Computed values

H-covered Ge(001)-2×1, neutral Pb atom on Ge's site, lateral cell area of 1.28 nm²
functional: r²SCAN+rVV10
mean length of the Pb atom's bonds to the host (in the top atomic layer): 2.69 Å
mean length of the Pb atom's bonds to the host (in the second atomic layer): 2.68 Å
mean length of the Pb atom's bonds to the host (in the third atomic layer (between the dimer rows)): 2.67 Å
mean length of the Pb atom's bonds to the host (in the third atomic layer (under a dimer row)): 2.64 Å
mean length of the Pb atom's bonds to the host (in the fourth atomic layer (between the dimer rows)): 2.65 Å
mean length of the Pb atom's bonds to the host (in the fourth atomic layer (under a dimer row)): 2.62 Å